DFT results

According to r²SCAN, an ordered substitutional alloy with Se occupying 1/16 of the Si sites in Si (Fd-3m) (R3m Si₁₅Se cell, zero net charge, [111] tensile loading, transverse and shear stresses relaxed) (remark: the cell distorts with no load, and only one orientation of that was followed; a metastable form, as the cell has a lower one with no load) has an interatomic distance for the most elongated Si–Si neighbor pair under 20% tensile strain of 3.102 angstrom.